Simulation summary

According to r2SCAN+rVV10, AlMe3 adsorbed on amorphous HfO2 with 6.7 F per nm² (coverage 0.84 per nm², intact) (remark: one small patch, and a learned potential made the glass; the surface is metastable, as it has a lower form) has a shortest C(adsorbate)-Hf(surface) bond length of 2.61 Å, a shortest Al(adsorbate)-O(surface) bond length of 1.89 Å and a largest change in Al-C bond length on adsorption of 0.098 Å.
At the rev-vdW-DF2 level, C₂H₆ adsorbed on the Si-terminated HfSi(210) surface (b < c < a) shows a shortest adsorbate-to-substrate C–Hf bond distance of 2.83 Å, a maximum C-H bond length within the adsorbate of 1.12 Å and a d_C–C of the adsorbed species of 1.52 Å.